First-principles data

At the LAK on r2SCAN geometries level, an In atom (bonded to 6 O at 2.13 to 2.32 Å) in a-InGaO (In:Ga = 2:1) (defect-free quenched configuration #7) (remark: such values missed their lab check, which had only other elements; a learned potential made the glass) shows a C_Q(¹¹⁵In) of -185 MHz.

At the r2SCAN with semicore states level, an In atom (bonded to 6 O at 2.07 to 2.37 Å) in a-InGaO (In:Ga = 3:1) (defect-free quenched configuration #7) (remark: such values missed their lab check, which had only other elements; a learned potential made the glass) shows a C_Q(¹¹⁵In) of -218 MHz.

According to r2SCAN, an In atom (bonded to 4 O and 1 H; to 5 O without the defect; 1.94 Å from the defect) at interstitial H (charge -1; as H on metal; nearest metals Ga at 1.8 Å, In at 1.9 Å, Ga at 2.6 Å, In at 2.8 Å and Zn at 3.5 Å) in a-InGaZnO4 cooled at a rate of 3 × 10¹² K/s (remark: such values missed their lab check, which had only other elements; a learned potential made the glass; usually not the lowest form at this charge; includes a lasting rearrangement of the glass) has a C_Q(¹¹⁵In) of 218 MHz and a quadrupolar asymmetry of 0.76.

According to LAK on r2SCAN geometries, an In atom (bonded to 5 O; 3.64 Å from the defect) at interstitial H (charge -1; as a hydroxyl; nearest metals Zn at 2.4 Å, In at 2.6 Å, In at 2.6 Å, In at 2.7 Å and In at 2.9 Å) in a-InZnO (In:Zn = 5:1) (remark: such values missed their lab check, which had only other elements; a learned potential made the glass; metals trap two of the electrons, and in HSE06 such forms are almost never as stable as charge +1; includes a lasting rearrangement of the glass) has a C_Q(¹¹⁵In) of 123 MHz.

According to HSE06 on r2SCAN geometries, an In atom (bonded to 5 O; 2.68 Å from the defect) at interstitial H (charge +1; as a hydroxyl; nearest metals Zn at 2.3 Å, Ga at 2.5 Å, Zn at 2.5 Å, In at 2.7 Å and Ga at 2.9 Å) in amorphous 2:1:2 indium-gallium-zinc oxide (remark: such values missed their lab check, which had only other elements; a learned potential made the glass) has a C_Q(¹¹⁵In) of -165 MHz.

At the HSE06 on r2SCAN geometries level, an In atom (bonded to 6 O; 3.98 Å from the defect) at an O vacancy holding two H (charge +2; as one H on metal and a hydroxyl; the missing O was bonded to 1 In and 2 Ga; nearest metals Ga at 1.8 Å, Ga at 1.9 Å, In at 2.5 Å, Ga at 3.2 Å and Ga at 3.6 Å) in amorphous In-Ga oxide (In:Ga = 1:5) (remark: such values missed their lab check, which had only other elements; a learned potential made the glass) shows a C_Q(¹¹⁵In) of 204 MHz.

At the LAK on r2SCAN geometries level, an In atom (bonded to 6 O; 3.59 Å from the defect) at an O vacancy holding two H (charge 0; as two H on metals; the missing O was bonded to 2 Ga; nearest metals Ga at 1.7 Å, Ga at 1.9 Å, Ga at 2.6 Å, In at 3.4 Å and In at 3.5 Å) in a-InGaO (In:Ga = 1:2) (remark: such values missed their lab check, which had only other elements; a learned potential made the glass; includes a lasting rearrangement of the glass) shows a C_Q(¹¹⁵In) of 169 MHz.

At the r2SCAN level, an In atom (with a share of the trapped electrons; neighbours O at 2.13, 2.18 and 2.23 Å; H at 2.41 Å; nearest metal Zn at 2.83 Å; 1.41 Å from the defect) at an O vacancy with one H 2.8 Å away (charge -1; as H on metal; the missing O was bonded to 3 In; the metals nearest to the vacant site are In at 1.4 Å, Zn at 2.0 Å, Zn at 2.4 Å, In at 2.5 Å and Zn at 3.2 Å) in a-InZnO (In:Zn = 2:1) (remark: such values missed their lab check, which had only other elements; a learned potential made the glass; the structure isn't a minimum in HSE06; it may ionize in a larger cell; metals trap two of the electrons, and in HSE06 such forms are almost never as stable as charge +1) shows a C_Q(¹¹⁵In) of -301 MHz and a quadrupolar asymmetry of 0.55.

At the LAK on r2SCAN geometries level, an In atom (bonded to 6 O at 2.12 to 2.23 Å) in amorphous 1:2:1 indium-gallium-zinc oxide (defect-free quenched configuration #5) (remark: such values missed their lab check, which had only other elements; a learned potential made the glass) shows a C_Q(¹¹⁵In) of 175 MHz.

At the HSE06 on r2SCAN geometries level, an In atom (bonded to 5 O; 3.48 Å from the defect) at an O vacancy with one H 4.0 Å away (charge -1; as H on metal; the missing O was bonded to 4 In; the metals nearest to the vacant site are In at 1.7 Å, In at 1.9 Å, In at 2.0 Å, Zn at 3.7 Å and Ga at 3.8 Å) in amorphous In-Ga-Zn oxide (In:Ga:Zn = 4:1:1) (remark: such values missed their lab check, which had only other elements; a learned potential made the glass; metals trap two of the electrons, and in HSE06 such forms are almost never as stable as charge +1) shows a C_Q(¹¹⁵In) of 298 MHz.

At the HSE06 on r2SCAN geometries level, an In atom (bonded to 6 O; 3.34 Å from the defect) at an O vacancy with one H 2.1 Å away (charge -1; as H on metal; the missing O was bonded to 2 In and 2 Zn; the metals nearest to the vacant site are Zn at 1.7 Å, In at 2.0 Å, Zn at 2.3 Å, In at 2.6 Å and Zn at 2.6 Å) in a-InZnO (In:Zn = 1:3) (remark: such values missed their lab check, which had only other elements; a learned potential made the glass; it may ionize in a larger cell; metals trap two of the electrons, and in HSE06 such forms are almost never as stable as charge +1) shows a C_Q(¹¹⁵In) of 139 MHz.

According to HSE06 on r2SCAN geometries, an In atom (bonded to 6 O; 3.47 Å from the defect) at an O vacancy (charge 0; the missing O was bonded to 1 In and 2 Ga; nearest metals In at 1.4 Å, Ga at 1.8 Å, Ga at 2.3 Å, In at 3.5 Å and In at 3.5 Å) in amorphous In-Ga-Zn oxide (In:Ga:Zn = 3:1:1) (remark: such values missed their lab check, which had only other elements; a learned potential made the glass; it may ionize in a larger cell) has a C_Q(¹¹⁵In) of 128 MHz.

According to r2SCAN, an In atom (bonded to 5 O and 1 H; to 5 O without the defect; 2.18 Å from the defect) at interstitial H (charge -1; as H on metal; nearest metals Zn at 1.6 Å, In at 2.2 Å, Zn at 2.4 Å, Zn at 3.1 Å and In at 3.3 Å) in a-InZnO (In:Zn = 1:2) (remark: such values missed their lab check, which had only other elements; a learned potential made the glass; usually not the lowest form at this charge) has a C_Q(¹¹⁵In) of 311 MHz and a quadrupolar asymmetry of 0.69.

At the LAK on r2SCAN geometries level, an In atom (bonded to 6 O; to 7 O without the defect; 2.64 Å from the defect) at an O vacancy (charge 0; the missing O was bonded to 3 In and 1 Ga; nearest metals Ga at 1.6 Å, In at 2.0 Å, In at 2.6 Å, In at 2.6 Å and In at 3.6 Å) in amorphous 3:2:1 indium-gallium-zinc oxide (remark: such values missed their lab check, which had only other elements; a learned potential made the glass) shows a C_Q(¹¹⁵In) of -268 MHz.

According to LAK on r2SCAN geometries, an In atom (bonded to 5 O at 2.10 to 2.21 Å) (the higher in coupling of 2 such) in amorphous 10:1:1 indium-gallium-zinc oxide (defect-free quenched configuration #7) (remark: such values missed their lab check, which had only other elements; a learned potential made the glass) has a C_Q(¹¹⁵In) of 266 MHz.

According to r2SCAN, an In atom (bonded to 6 O; 3.62 Å from the defect) at an O vacancy with one H 2.2 Å away (charge -1; as H on metal; the missing O was bonded to 1 In and 2 Ga; the metals nearest to the vacant site are Ga at 1.0 Å, Ga at 1.8 Å, In at 2.7 Å, In at 3.0 Å and Zn at 3.4 Å) in amorphous In-Ga-Zn oxide (In:Ga:Zn = 2:1:1) (remark: such values missed their lab check, which had only other elements; a learned potential made the glass; metals trap two of the electrons, and in HSE06 such forms are almost never as stable as charge +1) has a C_Q(¹¹⁵In) of -194 MHz and a quadrupolar asymmetry of 0.42.

According to r2SCAN with semicore states, an In atom (bonded to 5 O at 2.07 to 2.29 Å) in amorphous 5:1:6 indium-gallium-zinc oxide (defect-free quenched configuration #5) (remark: such values missed their lab check, which had only other elements; a learned potential made the glass) has a C_Q(¹¹⁵In) of -265 MHz.

At the r2SCAN with semicore states level, an In atom (bonded to 4 O at 2.04 to 2.12 Å) (the lower in coupling of 2 such) in amorphous In2O3 (defect-free, quenched sample 7) (remark: such values missed their lab check, which had only other elements; a learned potential made the glass) shows a C_Q(¹¹⁵In) of 181 MHz.

According to r2SCAN, an In atom (bonded to 6 O; 3.92 Å from the defect) at interstitial H (charge +1; as a hydroxyl; nearest metals In at 2.5 Å, Ga at 2.5 Å, Zn at 2.9 Å, In at 2.9 Å and In at 3.1 Å) in amorphous 5:1:3 indium-gallium-zinc oxide (remark: such values missed their lab check, which had only other elements; a learned potential made the glass; includes a lasting rearrangement of the glass) has a C_Q(¹¹⁵In) of -352 MHz and a quadrupolar asymmetry of 0.47.

At the r2SCAN level, an In atom (bonded to 5 O; 2.75 Å from the defect) at an O vacancy with one H 2.4 Å away (charge -1; as H on metal; the missing O was bonded to 2 In, 1 Ga and 1 Zn; the metals nearest to the vacant site are In at 1.7 Å, Ga at 1.9 Å, Zn at 2.3 Å, In at 2.6 Å and Zn at 3.4 Å) in amorphous In-Ga-Zn oxide (In:Ga:Zn = 1:3:6) (remark: such values missed their lab check, which had only other elements; a learned potential made the glass; it may ionize in a larger cell; metals trap two of the electrons, and in HSE06 such forms are almost never as stable as charge +1) shows a C_Q(¹¹⁵In) of 206 MHz and a quadrupolar asymmetry of 0.62.

According to r2SCAN, an In atom (with a share of the trapped electrons; neighbours O at 2.13, 2.13, 2.18 and 2.54 Å; nearest metal Ga at 2.62 Å; 1.84 Å from the defect) at an O vacancy holding one H (charge -1; as H on metal; the missing O was bonded to 1 In and 2 Ga; nearest metals Ga at 1.7 Å, In at 1.8 Å, Ga at 2.1 Å, Ga at 3.0 Å and Ga at 3.5 Å) in amorphous 2:3:1 indium-gallium-zinc oxide (remark: such values missed their lab check, which had only other elements; a learned potential made the glass; the structure isn't a minimum in HSE06; metals trap two of the electrons, and in HSE06 such forms are almost never as stable as charge +1; includes a lasting rearrangement of the glass) has a C_Q(¹¹⁵In) of -363 MHz and a quadrupolar asymmetry of 0.34.

At the HSE06 on r2SCAN geometries level, an In atom (bonded to 5 O; 2.76 Å from the defect) at interstitial H (charge +1; as a hydroxyl; nearest metals In at 2.7 Å, In at 2.8 Å, Zn at 2.8 Å, Zn at 2.8 Å and Ga at 3.1 Å) in amorphous 2:1:3 indium-gallium-zinc oxide (remark: such values missed their lab check, which had only other elements; a learned potential made the glass; includes a lasting rearrangement of the glass) shows a C_Q(¹¹⁵In) of -173 MHz.

According to HSE06 on r2SCAN geometries, an In atom (bonded to 5 O and 1 H; to 6 O without the defect; 1.98 Å from the defect) at interstitial H (charge -1; as H on metal; nearest metals In at 1.9 Å, In at 2.0 Å, In at 2.6 Å, In at 3.2 Å and In at 3.5 Å) in amorphous In-Zn oxide (In:Zn = 1:1) (remark: such values missed their lab check, which had only other elements; a learned potential made the glass; usually not the lowest form at this charge) has a C_Q(¹¹⁵In) of 248 MHz.

According to LAK on r2SCAN geometries, an In atom (bonded to 6 O; 3.24 Å from the defect) at interstitial H (charge -1; as H on metal; nearest metals Zn at 1.7 Å, In at 1.9 Å, In at 2.8 Å, Zn at 2.8 Å and Zn at 2.9 Å) in amorphous In-Zn oxide (In:Zn = 1:5) (remark: such values missed their lab check, which had only other elements; a learned potential made the glass; usually not the lowest form at this charge) has a C_Q(¹¹⁵In) of 210 MHz.